Calculated properties

crystal; symmetry; method; calculated energy band gap [eV]
C5H5AgO4; #15; r2SCAN+rVV10; 3.11